Simulation summary

r2SCAN meta-GGA gives the (110) surface of W3Mo4 [C2/m] (12.9 Å film) (remark: doubtful: it includes the strain energy of another functional's geometry) a specific surface energy of 3.37 J/m2.

DFT (PBE) predicts that a Ca-for-Y substitution in YKC₄ [C2/m] (1 out of 6) has a substitution energy E_sub of 2.73 eV.

PET-MAD-S 1.6 (machine-learned potential) gives WNb(010) [Cmmm] (6.8 Å thick film) a specific surface energy of 2.85 J/m2.

DFT-LDA predicts that SnHfSi₂O₈ [I4̄m2] (remark: doubtful: it includes the strain energy of another functional's geometry) has an energy relative to the composition-weighted average of HfSiO₄ and SnSiO₄ in their I41/amd forms of -5.511 meV per atom.

r²SCAN+rVV10 predicts that Al₆N₅P [P3m1] has an electronic DOS in a window of about ±0.4 eV centered on the Fermi energy of 0.065 states/eV per atom.

r2SCAN meta-GGA predicts that the (001) surface of FeSi-type OsSi [P213] (9.5 Å film) (remark: doubtful: it includes the strain energy of another functional's geometry) has a specific surface energy of 2.94 J/m2.

DFT-LDA predicts that a neutral H interstitial in ordered Cd₀.₅Zn₀.₅Se [P4̄m2] (calculated in a cell of 32 atoms) has a maximum change in position of a host atom of 0.625 Å.

r²SCAN+rVV10 predicts that P substituting for S (next to 3 Nb) in NbWS2Se2 [P3m1] (1 in 8) (remark: doubtful: it includes the strain energy of another functional's geometry) has a substitution energy E_sub of 2.04 eV.

r2SCAN meta-GGA predicts that Cd₃SSe₂(100) [Imm2] (4.3 Å thick film) has an electron affinity χ of 3.71 eV.

DFT-LDA predicts that a two-dimensional crystal of MoW₂S₄Se₂ [Cm] (2-layer stack) (remark: doubtful) has an electron affinity χ of 4.74 eV.

optB86b-vdW predicts that a (311) film of Al (about 11 Å thick, with Ti for the outermost Al) has a spin polarization ratio near the Fermi energy of 29.96 % and a largest atomic spin magnetic moment of 0.573 μB.

DFT (PBEsol) predicts that the (001) facet of RuAl (ruthenium monoaluminide) [P2₁3] (9.5 Å thick film) (remark: doubtful: it includes the strain energy of another functional's geometry) has a specific surface energy of 2.48 J/m2.

r2SCAN meta-GGA gives cubic barium dichloride(111) [Fm3̄m] (8.4 Å thick film) an electron affinity χ of 1.30 eV.

In the lab, HgSe (α, F-43m) shows a formation enthalpy of -57.011 kJ/mol (298 K). MACE-MPA-0 (machine-learned potential) predicts that HgSe (mercury(II) selenide) [P3₂21] has a ΔHf of -0.18 eV/atom.

PET-MAD-S 1.6 (machine-learned potential) predicts that the (11-20) surface of SnGe4Si [P3m1] (4.1 Å film, hydrogen-capped) has a γ (relative to bulk and molecular H₂) of 0.361 J/m2.

DFT (PBEsol) gives the (101̄0) facet of lithium-intercalated graphite (LiC₆) (11.2 Å thick film) a mean nearest-neighbour (NN) spacing of 1.510 Å, a film thickness t from the outermost nuclear positions of 9.822 Å and a minimum interatomic distance of 1.294 Å.